First-principles data

## YPd2Cd (P63/mmc), at 9 GPa
PBEsol results
remark: without LO-TO splitting
top optical phonon: 206 cm-1

## Ta2NbCN2 (Pm), +4.5% shear strain between [100] and [010]
HSE06 results
theoretical band gap: 0.00 eV